Simulation summary

compound	symmetry	case	theory	remark	specific surface energy [J m-2]
cubic ScAgZn₂	Fm3̄m	(110) surface, 4.5 Å thick film	PET-OMat-S (machine-learned potential)	-	1.01
trigonal Pt₃Cu₂	P3̄m1	(101̄0) surface, 7.0 Å thick film	DFT (PBEsol)	-	2.32
rhombohedral FePt₃Ni₃	R3m	(112̄0) surface, 5.3 Å thick film	DFT (PBEsol)	-	2.38
monoclinic Ca₂HfPbO₆	P2₁/c	(010) surface, 11.6 Å thick film	DFT (PBEsol)	-	1.19
tetragonal Mg₂La₃In	P4/mmm	(110) surface, 13.8 Å thick film	PET-MAD-S 1.6 (machine-learned potential)	-	0.80
rhombohedral HfTaVC₂	R3m	(112̄0) surface, 6.2 Å thick film	MACE-MPA-0 (machine-learned potential)	-	2.31
orthorhombic Fe₂Ir	Cmcm	(001) surface, 8.0 Å thick film	SevenNet-0 (machine-learned potential)	not the ground state	1.67
tetragonal CrAl₈	I4/mmm	(001) surface, 3.9 Å thick film	DFT (PBEsol)	-	1.34
monoclinic NbW₄	C2/m	(110) surface, 4.2 Å thick film	DFT (PBEsol)	-	3.63
monoclinic Sr₄RhPt	C2/c	(001) surface, 5.6 Å thick film	DFT (PBEsol)	-	0.38
Pt8Sn	I4/mmm	(110) surface, 11.8 Å film	DFT (r2SCAN)	-	2.02
tetragonal Ta₅W₃	P4/mmm	(110) surface, 11.4 Å thick film	r²SCAN+SOC	-	2.91
trigonal CaMgCu₂P₂	P3̄m1	(112̄0) surface, 7.9 Å thick film	PET-OMAD-S (machine-learned potential)	-	0.94
tetragonal Au₅Ag₄Ge	P4/mmm	(101) surface, 8.6 Å thick film	hybrid DFT (HSE06)	doubtful: it includes the strain energy of another functional's geometry	0.88
monoclinic Ta₃MoAs₃P	Cm	(010) surface, 5.0 Å thick film	DFT (PBEsol)	-	2.58
tetragonal Cu₂ZrF₈	I422	(101) surface, 14.1 Å thick film	r²SCAN+D3(BJ)-ATM	-	0.60
tetragonal Ti₂Fe	I4/mmm	(110) surface, 8.3 Å thick film	CHGNet 0.3.0 (machine-learned potential)	-	1.41
tetragonal Heusler Rh₂CoSb	-	(100) surface, 5.9 Å thick film	DFT (r2SCAN)	-	1.74
tetragonal SmNi₂Ge₂	I4/mmm	(100) surface, 8.1 Å thick film	CHGNet 0.3.0 (machine-learned potential)	-	0.82
monoclinic Zr₂RhAu₆	C2/m	(001) surface, 6.2 Å thick film	PET-OMat-S (machine-learned potential)	-	1.41
orthorhombic ordered NbAs₀.₅P₀.₅	Imm2	(010) surface, 10.2 Å thick film	rMS-RPBEl	doubtful: it includes the strain energy of another functional's geometry	2.35
tetragonal Y₅Zn	P4/mmm	(110) surface, 10.0 Å thick film	WC	doubtful: it includes the strain energy of another functional's geometry	1.06
orthorhombic TiPtSi₂	Pmn2₁	(100) surface, 6.0 Å thick film	hybrid DFT (HSE06)	doubtful: it includes the strain energy of another functional's geometry	1.22
Ti3VC3	Cmcm	(001) surface, 8.6 Å film	DFT (PBEsol)	-	1.91